With r2SCAN, we obtain for a (0001) slab of Co₂GaGe₂ (P-3m1, trigonal) (18.9 Å film) a surface formation energy of 1.2 J/m^2.
Calculations on Mg substituting for Ni in BaNiO₃ (P6₃mc, hexagonal) (1 in 6) with r2SCAN yield a net spin magnetization integrated over the cell of 2 μB and a maximum local spin moment of 0.173 μB.
With r2SCAN, we obtain for Co substituting for Rh in RhNiCu₂ (I-4m2, tetragonal) (1 in 8) a density of states within about 0.4 eV of the Fermi energy of 0.817 states/eV per atom, a spin polarization near E_F of -47.33 %, a net spin magnetization integrated over the cell of 12.31 μB and a maximum local spin moment of 2.039 μB.
With r2SCAN, we obtain for the (0001) surface of Pd3Te2 (R32) (7.9 Å film) a density of states within about 0.2 eV of the Fermi energy of 0.874 states/eV per atom.
With r2SCAN, we obtain for a neutral Si-on-Al antisite in Fe5Al2Si (Fmmm) (32-atom cell) a spin polarization near E_F of 1.52 %, a net spin magnetization integrated over the cell of 0.355 μB and a maximum local spin moment of 2.570 μB.
Calculations on a neutral vacancy on the Cl sublattice in a sheet of Cu₂MoCl₆ (36-atom cell) with PBEsol yield a net spin magnetization integrated over the cell of 9 μB and a maximum local spin moment of 1.648 μB.
Calculations on a neutral Cd vacancy in Pb2CdSe2Te (P-3m1) (24-atom cell, from the pure elements) with vdW-DF-cx (remark: doubtful: it includes the strain energy of another functional's geometry) yield an energy of formation of 2.1 eV.
With HSE06, we obtain for Ba₅Se₂S₂Te (Immm, orthorhombic) an E_f of -2.2 eV per atom.